{"compound": "beta-Si3N4", "system": "point defect Ge(Si), net magnetization 0 μB (q = 0), 1 μB (q = -1)", "method": "DD-r2SCAN", "remark": "one charge is never the lowest (negative U); such values missed their lab check", "relaxation energy (charge 0, from the geometry of charge -1) [eV]": 1.78, "Huang Rhys factor (charge 0, from the geometry of charge -1)": 36, "effective phonon energy (charge 0, along the 0/-1 configuration coordinate) [meV]": 45, "effective phonon energy (charge -1, along the 0/-1 configuration coordinate) [meV]": 43, "emission width at 0 K (hole capture at charge -1) [eV]": 0.72}